Relaxed structures from a DFT study of Ti on Al's site at the threading mixed (a+c) dislocation in AlN (P63mc)

They can include metastable forms and reference structures, such as a clean host or a free molecule. Learned potentials proposed many of the starting structures, and made any amorphous part.

The defect in the dipole's cell (Al335N336Ti, net moment 1 μB), relaxed in r2SCAN:
672
Lattice="18.421 -18.8895 1.8583 18.7425 18.8895 -2.6399 0 0 9.9566" pbc="T T T"
N 22.89 11.657 -1.55
N 16.704 11.744 -1.479
Al 27.5 7.232 -1.394
N 19.827 11.699 -1.433
N 15.291 14.507 -1.379
Al 25.94 9.854 -1.266
N 18.456 14.421 -1.26
N 21.547 14.377 -1.289
Al 24.441 7.209 -1.072
Al 13.5 9.944 -1.147
Al 26.082 4.58 -1.029
Al 15.113 7.205 -0.997
Al 22.875 9.873 -1.001
Al 24.458 12.521 -1.023
N 20.376 17.098 -0.987
N 17.291 17.154 -0.984
Al 18.262 7.215 -0.883
Al 21.371 7.203 -0.908
Al 16.655 9.922 -0.944
Al 19.786 9.897 -0.895
Al 15.136 12.658 -0.942
Al 27.895 2.023 -0.761
Al 16.838 4.516 -0.794
Al 19.962 4.52 -0.764
Al 23.043 4.521 -0.833
Al 18.296 12.602 -0.803
Al 21.401 12.57 -0.829
Al 34.482 0.983 -0.663
Al 31.4 1.219 -0.7
Al 24.848 1.85 -0.664
Al 18.684 1.82 -0.572
Al 21.771 1.82 -0.593
Al 16.943 15.334 -0.617
Al 20.058 15.284 -0.588
Al 29.572 -0.512 -0.537
Al 23.591 -0.879 -0.37
Al 26.66 -0.805 -0.377
N 31.933 4.737 -0.385
Al 18.891 18.009 -0.289
Al 25.46 -3.567 -0.096
Al 9.437 0.452 -0.072
Al 33.416 3.731 -0.146
N 30.388 -4.285 -0.013
N 7.094 4.414 -0.016
Al 28.647 -3.467 0.124
Al 6.545 0.776 0.05
Al 3.486 0.865 0.053
Al 27.193 -6.248 0.197
Al 13.18 -3.68 0.236
N 8.838 7.101 0.307
Al 5.428 3.536 0.385
N 29.032 4.62 0.385
N 10.375 4.27 0.483
N 27.455 7.242 0.485
N 10.41 9.918 0.466
Al 30.359 -6.128 0.554
N 8.713 -4.667 0.63
Al 8.618 3.432 0.602
N 25.902 9.878 0.618
Al 11.768 -6.371 0.709
Al 7.197 6.207 0.702
N 11.968 7.117 0.658
N 7.17 -7.277 0.791
Ti 30.633 3.625 0.797
N 24.423 7.208 0.815
N 13.522 9.946 0.77
N 32.626 -1.584 0.89
N 26.065 4.554 0.852
Al 29.043 6.389 0.901
N 15.128 7.193 0.916
N 22.853 9.887 0.891
N 24.41 12.559 0.864
Al 10.259 -9.019 0.981
Al 10.269 -3.879 0.997
N 13.681 4.411 0.968
Al 10.364 6.124 1.047
N 18.272 7.209 1.02
N 21.37 7.2 0.988
Al 27.478 9.003 1.045
N 16.664 9.925 0.963
N 19.78 9.905 1.005
N 15.155 12.672 0.967
Al 32.22 -3.411 1.087
N 27.9 1.932 1.123
N 16.858 4.496 1.114
N 19.978 4.506 1.137
N 23.051 4.507 1.059
N 18.283 12.62 1.099
N 21.37 12.596 1.067
Al 8.742 -6.416 1.202
N 5.813 -4.576 1.162
N 34.491 1.033 1.244
N 31.404 1.392 1.219
N 24.862 1.821 1.237
Al 11.94 8.973 1.202
N 29.554 -0.564 1.337
N 12.502 1.61 1.332
N 15.609 1.763 1.319
N 18.705 1.801 1.33
N 21.791 1.802 1.308
Al 25.994 6.344 1.321
N 20.009 15.318 1.313
N 16.903 15.358 1.288
Al 27.633 3.731 1.409
Al 13.558 6.258 1.422
Al 24.412 8.984 1.375
Al 13.519 11.783 1.363
N 7.788 -1.97 1.496
N 20.531 -0.907 1.541
N 23.611 -0.902 1.53
N 26.669 -0.846 1.52
Al 12.163 3.438 1.545
Al 15.078 9.022 1.462
Al 22.908 11.652 1.538
N 4.715 -1.837 1.598
N 11.319 -1.33 1.634
N 14.355 -0.994 1.638
N 17.445 -0.917 1.575
Al 34.254 -0.802 1.589
Al 16.717 6.315 1.601
Al 19.842 6.312 1.638
Al 22.934 6.306 1.551
Al 18.222 9.013 1.582
Al 21.333 8.99 1.555
Al 16.691 11.726 1.591
Al 19.825 11.687 1.646
N 18.845 18.05 1.609
N 22.322 -14.388 1.707
N 19.209 -14.339 1.717
Al 7.376 -3.751 1.724
N 22.352 -3.62 1.745
Al 31.316 -0.513 1.744
Al 15.325 3.583 1.722
Al 24.62 3.632 1.653
N 33.336 3.789 1.744
Al 15.259 14.455 1.682
N 19.252 -3.612 1.761
N 25.484 -3.598 1.813
N 9.41 0.483 1.791
Al 18.454 3.614 1.781
Al 21.553 3.612 1.76
Al 18.434 14.392 1.813
Al 21.534 14.355 1.793
Al 18.829 -17.982 1.93
N 16.175 -14.264 1.868
N 20.934 -11.686 1.869
N 24.081 -11.736 1.932
N 22.553 -9.019 1.938
N 20.946 -6.316 1.882
N 24.071 -6.323 1.925
N 16.18 -3.631 1.868
N 6.553 0.816 1.94
Al 23.369 0.916 1.95
Al 26.449 0.984 1.894
Al 29.513 1.299 1.889
N 17.839 -11.639 1.964
N 19.435 -8.988 1.959
N 17.85 -6.303 1.964
Al 4.383 -3.646 1.973
N 28.668 -3.484 2.023
Al 14.129 0.835 2.013
N 3.504 0.895 1.952
Al 17.2 0.899 1.997
Al 20.284 0.907 1.983
Al 33.041 1.997 2.014
N 16.35 -8.969 2.128
N 25.698 -9.028 2.064
N 27.221 -6.264 2.107
N 13.155 -3.756 2.103
Al 17.273 17.118 2.09
Al 20.352 17.071 2.088
Al 20.73 -15.298 2.205
N 14.776 -11.587 2.237
N 14.782 -6.335 2.186
Al 19.024 -1.801 2.216
Al 22.107 -1.802 2.194
Al 25.196 -1.77 2.209
Al 28.287 -1.646 2.208
Al 11.17 0.522 2.178
Al 17.667 -15.26 2.282
Al 15.952 -1.822 2.287
Al 9.484 -1.49 2.333
Al 6.335 -1.02 2.274
Al 3.231 -0.927 2.325
N 5.448 3.571 2.292
Al 19.373 -12.58 2.443
Al 22.474 -12.617 2.422
N 13.27 -8.963 2.447
Al 20.821 -4.506 2.385
Al 23.941 -4.5 2.412
Al 12.901 -1.966 2.397
Al 20.986 -9.902 2.512
Al 19.41 -7.197 2.527
Al 22.511 -7.212 2.501
N 30.409 -6.135 2.476
Al 17.747 -4.502 2.458
N 8.631 3.435 2.491
Al 16.317 -12.527 2.625
Al 17.903 -9.875 2.614
Al 24.108 -9.931 2.56
Al 25.651 -7.197 2.61
N 11.716 -6.338 2.588
Al 27.118 -4.418 2.562
Al 8.187 1.591 2.648
Al 2.02 1.8 2.649
N 30.377 3.733 2.609
N 7.224 6.225 2.612
N 11.732 -11.587 2.673
Al 16.35 -7.195 2.693
Al 14.722 -4.547 2.655
Al 5.103 1.741 2.651
Al 27.249 -9.946 2.756
N 10.142 -3.658 2.767
Al 31.946 4.663 2.809
N 28.957 6.372 2.781
Al 14.845 -9.843 2.874
N 10.207 -8.992 2.86
Al 28.802 -7.12 2.871
N 27.425 8.986 2.93
Al 13.3 -12.49 3.026
Al 13.299 -7.201 3.011
N 32.167 -3.434 2.966
Al 7.097 4.375 3.047
N 10.42 6.125 2.969
N 8.687 -6.361 3.081
Al 11.703 -4.55 3.103
Al 30.429 -4.301 3.073
N 11.975 8.961 3.119
N 25.934 6.314 3.21
Al 11.793 -9.848 3.267
N 27.514 3.669 3.274
N 13.586 6.243 3.333
N 24.372 8.969 3.264
N 13.545 11.791 3.28
N 12.144 3.45 3.437
N 22.891 6.282 3.446
Al 8.808 7.088 3.368
N 15.095 9.02 3.373
N 22.89 11.658 3.428
Al 10.263 -7.245 3.451
N 34.216 -0.765 3.48
N 24.551 3.591 3.546
Al 29.043 4.653 3.495
N 16.713 6.301 3.506
N 19.818 6.295 3.539
N 18.22 9.013 3.485
N 21.313 8.984 3.451
Al 10.382 9.912 3.528
N 16.704 11.744 3.499
N 19.827 11.699 3.545
N 7.277 -3.666 3.59
N 31.29 -0.534 3.61
N 15.303 3.562 3.628
Al 10.422 4.298 3.569
Al 27.487 7.246 3.584
N 15.292 14.504 3.599
Al 8.832 -4.624 3.748
N 18.42 3.589 3.685
N 21.505 3.58 3.66
Al 11.95 7.126 3.719
Al 25.937 9.859 3.712
N 18.456 14.421 3.718
N 21.547 14.378 3.689
N 18.844 -17.949 3.832
N 26.422 0.946 3.795
N 29.515 1.3 3.783
Al 13.5 9.943 3.831
Al 7.219 -7.26 3.888
N 4.317 -3.602 3.865
N 14.102 0.8 3.909
N 17.165 0.865 3.896
N 20.242 0.873 3.884
N 23.325 0.877 3.851
N 33.014 2.051 3.892
Al 24.436 7.211 3.905
Al 32.628 -1.658 3.961
Al 13.658 4.453 4.029
Al 26.061 4.58 3.953
Al 15.113 7.204 3.981
Al 16.655 9.921 4.034
Al 22.874 9.874 3.978
Al 24.457 12.523 3.955
Al 15.137 12.656 4.036
N 20.376 17.098 3.991
N 17.291 17.153 3.994
N 20.74 -15.271 4.108
N 18.983 -1.834 4.115
N 22.07 -1.835 4.095
N 25.165 -1.807 4.11
N 28.25 -1.698 4.101
N 11.152 0.554 4.054
Al 23.036 4.521 4.146
Al 18.261 7.215 4.095
Al 21.369 7.203 4.071
Al 19.786 9.897 4.083
Al 21.401 12.571 4.149
N 17.651 -15.228 4.179
N 15.91 -1.86 4.183
N 9.425 -1.382 4.235
N 6.277 -0.966 4.177
N 3.176 -0.881 4.226
Al 27.885 2.027 4.217
Al 16.837 4.516 4.184
Al 19.96 4.52 4.215
Al 18.295 12.601 4.175
N 19.37 -12.561 4.34
N 22.485 -12.595 4.325
Al 5.827 -4.599 4.258
N 20.792 -4.529 4.285
N 23.926 -4.522 4.319
N 12.881 -2.02 4.276
Al 34.477 0.982 4.319
Al 31.389 1.243 4.287
Al 24.842 1.85 4.318
N 20.98 -9.894 4.412
N 19.385 -7.206 4.424
N 22.503 -7.219 4.405
N 17.705 -4.53 4.352
Al 12.502 1.676 4.402
Al 15.592 1.793 4.393
Al 18.683 1.82 4.406
Al 21.769 1.82 4.386
Al 16.943 15.333 4.361
Al 20.057 15.284 4.39
N 16.296 -12.509 4.513
N 17.881 -9.869 4.507
N 24.119 -9.925 4.467
N 25.662 -7.209 4.523
N 14.661 -4.581 4.54
N 27.118 -4.45 4.478
Al 29.569 -0.502 4.458
N 8.135 1.654 4.539
N 1.974 1.842 4.548
Al 17.363 -17.04 4.56
N 16.307 -7.207 4.582
Al 7.735 -2.044 4.594
Al 20.51 -0.89 4.618
Al 23.59 -0.881 4.609
Al 26.658 -0.808 4.602
N 5.062 1.788 4.55
N 27.277 -9.956 4.673
Al 4.686 -1.87 4.675
Al 11.289 -1.212 4.729
Al 14.342 -0.952 4.714
Al 17.428 -0.893 4.652
N 31.883 4.698 4.676
Al 18.89 18.009 4.689
Al 19.235 -14.372 4.799
Al 22.339 -14.417 4.78
N 14.806 -9.844 4.76
N 28.835 -7.137 4.789
Al 19.238 -3.595 4.84
Al 22.332 -3.601 4.818
N 13.252 -12.467 4.914
Al 20.945 -11.699 4.947
N 13.242 -7.226 4.895
Al 25.46 -3.568 4.884
Al 9.436 0.452 4.906
Al 33.412 3.708 4.867
Al 16.186 -14.308 4.952
Al 17.868 -11.658 5.05
Al 24.075 -11.748 5.001
Al 19.444 -8.988 5.04
Al 22.547 -9.017 5.013
Al 17.855 -6.291 5.048
Al 20.937 -6.304 4.96
Al 24.053 -6.307 4.998
N 11.619 -4.628 4.971
N 30.389 -4.287 4.965
Al 16.178 -3.605 4.953
Al 6.544 0.776 5.029
Al 3.485 0.865 5.032
N 7.094 4.414 4.963
N 11.74 -9.863 5.149
Al 25.678 -9.027 5.131
Al 28.649 -3.466 5.103
Al 16.376 -8.969 5.217
Al 27.193 -6.248 5.176
Al 13.18 -3.68 5.214
Al 14.829 -11.61 5.33
N 10.204 -7.272 5.331
Al 14.804 -6.315 5.28
N 28.971 4.662 5.34
N 8.838 7.101 5.285
Al 5.427 3.536 5.362
N 10.41 9.918 5.444
Al 13.314 -8.975 5.542
Al 30.359 -6.129 5.532
N 10.375 4.27 5.462
N 27.442 7.256 5.465
N 8.713 -4.665 5.609
Al 8.618 3.432 5.58
N 11.967 7.117 5.637
N 25.898 9.883 5.597
Al 11.768 -6.368 5.687
Al 30.551 3.893 5.698
Al 7.196 6.207 5.681
N 13.522 9.946 5.748
Al 11.783 -11.606 5.769
N 7.169 -7.274 5.769
N 26.058 4.559 5.834
N 24.417 7.211 5.792
N 24.409 12.561 5.843
N 32.627 -1.593 5.867
N 13.68 4.411 5.946
Al 29.023 6.417 5.893
N 15.128 7.193 5.894
N 16.664 9.925 5.941
N 22.851 9.889 5.87
N 15.155 12.67 5.946
Al 10.255 -9.012 5.958
Al 10.269 -3.875 5.976
N 23.048 4.508 6.039
Al 10.364 6.124 6.025
N 18.271 7.209 5.999
N 21.368 7.201 5.967
Al 27.473 9.014 6.028
N 19.779 9.905 5.983
N 21.369 12.596 6.046
N 5.813 -4.575 6.14
Al 32.222 -3.415 6.064
N 27.939 1.961 6.101
N 16.858 4.495 6.092
N 19.978 4.506 6.115
N 18.283 12.62 6.077
Al 8.741 -6.413 6.18
N 34.488 1.031 6.224
N 31.42 1.371 6.186
N 24.873 1.824 6.216
Al 11.94 8.973 6.18
N 29.548 -0.54 6.326
N 12.502 1.61 6.31
N 15.609 1.763 6.297
N 18.706 1.801 6.309
N 21.794 1.802 6.286
Al 25.986 6.349 6.301
Al 13.519 11.783 6.341
N 20.009 15.318 6.291
N 16.904 15.356 6.266
Al 27.631 3.752 6.399
Al 13.558 6.258 6.4
Al 15.077 9.022 6.44
Al 24.409 8.986 6.354
N 17.316 -16.998 6.456
N 7.787 -1.969 6.474
N 20.531 -0.907 6.52
N 23.612 -0.901 6.508
N 26.67 -0.84 6.494
Al 12.163 3.438 6.523
Al 22.931 6.307 6.53
Al 21.332 8.99 6.533
Al 22.907 11.653 6.517
N 4.715 -1.837 6.576
N 11.319 -1.331 6.612
N 14.355 -0.995 6.616
N 17.445 -0.918 6.553
Al 34.252 -0.802 6.566
Al 24.619 3.633 6.633
Al 16.717 6.315 6.579
Al 19.842 6.312 6.617
Al 18.222 9.013 6.561
Al 16.691 11.726 6.569
Al 19.825 11.687 6.624
N 18.845 18.049 6.587
N 22.319 -14.388 6.684
N 19.202 -14.339 6.694
Al 7.375 -3.75 6.703
N 19.252 -3.613 6.74
N 22.353 -3.619 6.723
Al 31.312 -0.52 6.711
Al 15.325 3.583 6.7
Al 21.553 3.612 6.74
N 33.402 3.779 6.734
Al 15.26 14.453 6.661
N 16.145 -14.269 6.837
N 20.932 -11.686 6.847
N 16.18 -3.632 6.846
N 25.485 -3.594 6.792
N 9.411 0.483 6.769
Al 18.454 3.614 6.76
Al 18.434 14.392 6.792
Al 21.534 14.355 6.772
Al 18.828 -17.981 6.911
N 24.081 -11.736 6.91
N 17.836 -11.643 6.941
N 19.434 -8.989 6.937
N 22.553 -9.019 6.917
N 17.849 -6.304 6.942
N 20.946 -6.316 6.86
N 24.071 -6.322 6.903
N 6.553 0.816 6.918
N 3.504 0.894 6.931
Al 23.377 0.917 6.927
Al 26.477 0.995 6.863
Al 29.577 1.378 6.885
N 25.698 -9.027 7.042
Al 4.383 -3.646 6.952
N 28.67 -3.478 7
Al 14.129 0.834 6.992
Al 17.201 0.899 6.975
Al 20.287 0.907 6.961
Al 33.028 2.004 6.992
N 16.349 -8.971 7.106
N 27.222 -6.262 7.085
N 13.155 -3.756 7.081
Al 17.275 17.117 7.068
Al 20.352 17.07 7.067
Al 20.726 -15.298 7.183
N 14.776 -11.592 7.212
N 14.783 -6.336 7.164
Al 19.024 -1.801 7.194
Al 22.108 -1.801 7.172
Al 25.199 -1.764 7.187
Al 28.289 -1.635 7.18
Al 11.171 0.522 7.156
Al 17.656 -15.257 7.253
Al 15.951 -1.822 7.265
Al 9.483 -1.488 7.311
Al 6.335 -1.02 7.253
Al 3.23 -0.927 7.304
N 5.45 3.571 7.27
Al 19.372 -12.58 7.421
Al 22.473 -12.617 7.4
N 13.27 -8.966 7.426
Al 17.747 -4.503 7.436
Al 20.822 -4.506 7.363
Al 23.942 -4.498 7.39
Al 12.9 -1.967 7.375
Al 20.986 -9.902 7.49
Al 24.108 -9.93 7.538
Al 19.41 -7.197 7.505
Al 22.512 -7.211 7.479
N 30.408 -6.135 7.455
Al 27.12 -4.415 7.539
N 8.632 3.435 7.47
N 30.439 3.697 7.469
Al 16.317 -12.533 7.605
N 11.722 -11.586 7.645
Al 17.903 -9.876 7.593
Al 25.652 -7.196 7.588
N 11.716 -6.339 7.566
Al 14.722 -4.547 7.634
Al 8.187 1.592 7.626
Al 5.103 1.741 7.629
Al 2.019 1.801 7.626
N 7.225 6.225 7.59
Al 27.249 -9.946 7.735
Al 16.35 -7.196 7.671
N 10.143 -3.659 7.747
Al 31.981 4.632 7.748
N 10.205 -8.99 7.839
Al 28.802 -7.119 7.849
N 28.975 6.354 7.773
Al 14.846 -9.844 7.854
N 32.168 -3.437 7.944
N 10.42 6.125 7.948
N 27.429 8.979 7.911
Al 13.302 -12.459 8.002
Al 13.299 -7.202 7.989
Al 7.098 4.375 8.025
N 8.687 -6.36 8.059
Al 11.704 -4.55 8.081
Al 30.429 -4.3 8.051
N 11.975 8.961 8.097
Al 11.791 -9.845 8.247
N 25.938 6.313 8.187
N 24.373 8.967 8.243
N 27.554 3.68 8.268
N 13.586 6.243 8.311
Al 8.809 7.088 8.346
N 13.545 11.792 8.258
Al 10.263 -7.243 8.43
N 12.144 3.45 8.415
N 22.894 6.282 8.425
N 15.095 9.02 8.351
N 21.314 8.984 8.429
N 34.218 -0.767 8.458
N 24.563 3.593 8.524
Al 10.423 4.298 8.548
Al 29.143 4.606 8.461
N 16.713 6.301 8.484
N 19.819 6.295 8.517
N 18.22 9.013 8.464
Al 10.383 9.912 8.506
N 7.277 -3.665 8.569
N 31.293 -0.546 8.584
N 15.303 3.562 8.607
N 21.509 3.581 8.639
Al 8.831 -4.624 8.726
N 18.422 3.589 8.664
Al 11.95 7.126 8.697
N 18.844 -17.949 8.812
N 4.317 -3.601 8.844
N 23.329 0.879 8.828
N 26.428 0.949 8.764
N 29.528 1.299 8.772
Al 7.217 -7.256 8.867
Al 32.633 -1.665 8.937
N 14.103 0.8 8.887
N 17.166 0.866 8.874
N 20.244 0.873 8.862
N 33.015 2.043 8.876
N 11.152 0.554 9.032
Al 13.658 4.453 9.007
N 20.746 -15.271 9.085
N 17.668 -15.226 9.149
N 18.983 -1.834 9.093
N 22.07 -1.834 9.074
N 25.166 -1.803 9.089
N 28.247 -1.7 9.076
Al 5.827 -4.598 9.237
N 15.91 -1.861 9.162
N 9.425 -1.382 9.213
N 6.277 -0.966 9.155
N 3.177 -0.881 9.204
N 19.374 -12.56 9.318
N 22.487 -12.595 9.303
N 17.705 -4.53 9.33
N 20.793 -4.528 9.263
N 23.926 -4.521 9.297
N 12.881 -2.021 9.254
N 20.981 -9.893 9.39
N 24.119 -9.925 9.446
N 19.386 -7.205 9.402
N 22.504 -7.218 9.383
Al 12.503 1.675 9.38
Al 15.593 1.793 9.371
Al 17.359 -17.036 9.533
N 16.304 -12.507 9.492
N 17.883 -9.867 9.485
N 25.662 -7.208 9.501
N 14.661 -4.582 9.518
N 27.118 -4.45 9.456
N 8.136 1.654 9.517
N 1.976 1.842 9.526
N 5.062 1.788 9.528
N 16.307 -7.208 9.56
Al 7.735 -2.043 9.573
Al 17.428 -0.893 9.63
Al 20.51 -0.889 9.597
N 27.277 -9.955 9.652
N 14.808 -9.849 9.739
Al 4.686 -1.87 9.653
Al 11.289 -1.212 9.707
Al 14.341 -0.952 9.692
Al 19.244 -14.372 9.777
Al 22.342 -14.417 9.758
N 28.835 -7.137 9.768
Al 19.238 -3.595 9.818
Al 22.332 -3.601 9.796
Al 16.219 -14.306 9.94
N 13.257 -12.474 9.865
Al 20.948 -11.698 9.926
N 13.242 -7.229 9.873
Al 20.938 -6.304 9.938
N 11.62 -4.631 9.95
Al 16.178 -3.605 9.931
Al 17.872 -11.655 10.029
Al 24.076 -11.748 9.979
Al 19.445 -8.987 10.018
Al 22.547 -9.017 9.991
Al 17.855 -6.291 10.026
Al 24.053 -6.307 9.976
N 11.744 -9.872 10.127
Al 25.678 -9.027 10.109
Al 16.376 -8.97 10.196
Al 14.828 -11.618 10.311
N 10.205 -7.276 10.309
Al 14.804 -6.317 10.258
Al 13.315 -8.979 10.521
Al 11.802 -11.62 10.753
N 17.319 -16.997 11.432
